Calculated properties

compound; symmetry; method; energy separation ΔE to the next valence band [eV]
C16H12CdN6O4; C2/c; r²SCAN+rVV10; 0.00